compound	case	method	remark	initial-state O 1s binding-energy shift (relative to its element's mean in the defect-free film) [eV]	initial-state O 1s binding-energy shift (relative to the same atom without the defect) [eV]
amorphous InGaZnO4 of low density (5.53 g/cm³)	O atom (bonded to 1 In and 2 Ga; 3.13 Å from the defect) at an O vacancy (charge 0; the missing O was bonded to 4 In; nearest metals In at 2.0 Å, In at 2.1 Å, In at 2.5 Å, In at 2.5 Å and Ga at 3.5 Å)	r2SCAN	not checked against measurements; a learned potential made the glass; with the core hole its sign may differ	0.44	-0.27